{"compound": "Na4Cu2GeSbS2", "space_group": "I4/mmm", "method": "DFT-r2SCAN", "ratio of the second-greatest to the greatest of the three principal plasma energies": 1, "share of sunlight that a flat surface absorbs [%]": 49, "transmittance of daylight through a film 10 nm thick [%]": 70, "plasmonic quality −ε1/ε2 at 633 nm": 0.67, "reflectance at 633 nm [%]": 52, "contrast of the reflectance between polarisations at 633 nm [points]": 49}
{"compound": "GaHf4Ge3Te4", "space_group": "P-42m", "method": "DFT-r2SCAN", "phonon-limited resistivity at 300 K [μΩ cm]": 18.9}
{"compound": "BaSrAuSb", "space_group": "P4/nmm", "system": "temperature: 300, bands: hse06, carriers: holes, doping: 19", "method": "strained cells' levels (r²SCAN, without spin-orbit coupling)", "holes' deformation potential [eV]": 1.0}
{"compound": "Ca4MgAl10C10", "space_group": "C2/m", "system": "wavelength: 405, thickness: 400, diameter: 20, bias: 0.8, gap: HSE06, bands: semilocal, shift: 0.094", "method": "AMSET (on r²SCAN's bands)", "remark": "with an input set by hand", "mobility of electrons in the photodiode [cm²/(V s)]": 123.3, "mobility of holes in the photodiode [cm²/(V s)]": 49.8}
{"compound": "ZnNiGe2O6", "space_group": "R3", "method": "r²SCAN+U", "bulk modulus [GPa]": 206}
{"compound": "ZnSi7P2", "space_group": "P-4m2", "method": "DFT-HSE06", "least vertical distance from the electrons' band to the next, near its edge, in HSE06, up to 5 eV [eV]": 0.05}
{"compound": "SnMoO4", "space_group": "Pnna", "method": "DFT-r2SCAN", "net moment [μB/atom]": 0.00}
{"compound": "MoP2S2", "space_group": "P3m1", "method": "HSE06+D3", "energy of formation [eV/atom]": -0.54}
{"compound": "Na2SrCu3Sb3", "space_group": "P6_3/mcm", "method": "r²SCAN+rVV10", "bulk modulus [GPa]": 44}
{"compound": "Mg3VS4", "space_group": "P6_3/mmc", "method": "r²SCAN+rVV10", "density [g/cm³]": 3.06, "energy above competing phases [meV/atom]": 43, "cohesive energy [eV/atom]": 4.40}
{"compound": "Ag3Cu8AuO6", "space_group": "P-1", "method": "r²SCAN+U", "density [g/cm³]": 7.17, "energy above competing phases [meV/atom]": 107}
{"compound": "Li2Zr3N4", "space_group": "P6_3/mmc", "method": "DFT-r2SCAN", "energy of formation [eV/atom]": -1.60}